HI* + Cl* → HCl* + I* over Ru(0001) at an Cl precoverage of 7.9 per nm², 1.02 nm² cell by harmonic transition-state theory on RPBE//rev-vdW-DF2 (remark: an adsorbed state may be short-lived; the barrier may be too high, as the path starts above the reactants' lowest state) -> log10 of the forward rate coefficient in s⁻¹ per surface site at 200 °C, for unit coverages of the reactants -6.7, log10 of the forward rate coefficient in s⁻¹ per surface site at 300 °C, for unit coverages of the reactants -3.6, log10 of the forward rate coefficient in s⁻¹ per surface site at 400 °C, for unit coverages of the reactants -1.4
HZO (HfZrO$_4$) in P2$_1$, Cu in an interstitial position (Cu$_{i}$), an ordered alloy by DD-RSH-CAM -> shortest Cu–O separation, defect charge +3 1.85 Å, shortest Cu–O separation, defect charge +2 1.86 Å, shortest Cu–O separation, defect charge +1 1.90 Å, shortest Cu–O separation, defect charge -1 2.00 Å
wurtzite gallium nitride in P6$_3$mc, Ga-site Cu (Cu$_{Ga}$), charge -1, 1 unpaired electron, no free-carrier scattering, 1e20 defects/cm³, averaged over directions by HSE06 (partly with r2SCAN force constants) + T-matrix and Boltzmann transport (remark: the same calculation in r2SCAN missed its lab check on dopants that give free carriers; the defect's scattering is probably a little low; leaves out scattering by the defect's spin or reorientation) -> κ$_L$ (300 K, defect IFC perturbation only) 75.8 W m⁻¹ K⁻¹
HBr_ads → Br_ads + H_ads on Al$_3$Sc(111), Al/Sc-terminated by r2SCAN+rVV10//rev-vdW-DF2 (remark: not checked against measurements) -> reaction energy at infinite separation of the adsorbed species -2.02 eV
polar orthorhombic (Pca21) HfO2 with Y on 12.5% of the cation sites and compensating vacancies on 3.12% of the O sites, stress-free, one quasi-random Hf28Y4O62 cell, uniform polarization reversal with oxygen crossing the cation planes, through Pbcm by HSE06 on r2SCAN+rVV10 geometries (remark: not checked against measurements) -> polarisation switching barrier 204.1 meV per formula unit
amorphous Al2O3 with 7.2 OH per nm², reaction O-H* + Ru(EtCp)2 → O-Ru(EtCp)* + EtCpH (Ru(EtCp)2 = bis(ethylcyclopentadienyl)ruthenium) at a full inhibitor layer of bis(dimethylamino)dimethylsilane (bound by SiMe2(NMe2)2 + H* → SiC4H12N* + C2H7N; 1.8 per nm²), less one molecule per cell,, 1.11 nm² cell by optB88-vdW//r2SCAN+rVV10 (remark: not checked against measurements; one patch of a glass that a learned potential made; the slab has a lower form) -> energy change of reaction from isolated reactants to adsorbed products 0.03 eV, reaction energy from the separated reactants to the separated products 1.22 eV
the aqueous oxidation of the Si-Si bond of SiH2(OH)-Si(SiH3)(GeH3)2 (a cluster model of SiGe) by peracetic acid, 3 further explicit waters, etchant at 1 mol/L, multistep oxidation by PBE0-D3(BJ)/SMD//B3LYP-D4 (remark: this method missed its lab check) -> relative Gibbs energy of the pre-reactive complex (25 °C, separated reactants as zero) 18.7 kJ/mol, ΔG$_{TS1}$ referenced to the separate reactants (Si–O bond making and H transfer, T = 25 °C) 79.7 kJ/mol, ΔG of the adduct intermediate with respect to the separate reactants at 25 °C 67.0 kJ/mol, relative Gibbs energy of TS2 at 25 °C (forming Si–O, breaking Si–Si and O–O, separated reactants = 0) 70.3 kJ/mol, relative Gibbs energy of the post-reaction complex (25 °C, separated reactants as zero) -468.9 kJ/mol
N2H4 adsorbed on amorphous HfO2 with 6.7 OH per nm², coverage 0.84 per nm², intact by r2SCAN+rVV10 (remark: not checked against measurements; one small patch, and a learned potential made the glass) -> E$_{ads}$ (negative for stable adsorption) -1.44 eV
aqueous half-reaction [Ru(NH3)2(H2O)4]³⁺ + e⁻ ⇌ [Ru(NH3)2(H2O)4]²⁺ by ωB97M-V/SMD//B3LYP-D4 with no outer waters and a literature proton hydration energy (remark: this method missed its lab check; the method's mean absolute error on like measurements is 0.49 V) -> E°_red (vs. SHE) 0.82 V
the gas-phase ion-pair formation e⁻ + SbH2(SiH3) → SbH(SiH3)⁺ (rearranged) + H⁻ + e⁻ by PBE0-D3(BJ)//ωB97X-D3(BJ) (remark: not checked against measurements) -> thermochemical threshold at 0 K 10.21 eV
Ru(0001) surface covered by disordered RuO$_2$ with 3.8 OH/nm² (Ru native-oxide model), MoCl5 adsorbed on a full inhibitor layer of (dimethylamino)trimethylsilane (bound by SiMe3(NMe2) + H* → SiC3H9* + C2H7N; 2.5 per nm²), less one molecule per cell,, 1.57 nm² cell, gas at 10 Pa by transition-state theory on rev-vdW-DF2//r2SCAN+rVV10 (remark: not checked against measurements; its electronic state is in doubt; one patch of a glass that a learned potential made; with estimated vibrations) -> log10(equilibrium coverage) of the molecularly adsorbed species at 400 °C, as a fraction of sites and with reactions neglected -3.8
zinc-blende SiGe in F-43m, Cd on Si's site, an ordered alloy, charge -2, atom: Ge with 3 Si at 2.36 to 2.37 Å and 1 Cd at 2.51 Å, 2.5 Å from the defect by r2SCAN ΔSCF (remark: such values missed their lab check; one k-point can split like atoms by about 0.3 eV) -> Ge 2p BE shift vs. pristine crystal -1.20 eV, initial-state contribution to the Ge 2p core-level shift relative to the perfect crystal -1.15 eV, screening contribution to the Ge 2p binding-energy shift with respect to the pristine crystal -0.05 eV